Simulation summary

Pb$_3$Ge$_3$WO$_{12}$ (space group R3)
functional: PET-OMat-S (machine-learned potential)
G$_{Hill}$: 9.46 GPa
VRH Young's modulus: 25.38 GPa
c$_{11}$: 37.00 GPa
c$_{12}$: 22.44 GPa
c$_{13}$: 16.25 GPa
c$_{33}$: 57.76 GPa